DFT results

Within r2SCAN, La2Cu2GeZn (space group P-6m2, hexagonal) is found to have a theoretical energy gap of 0.00 eV.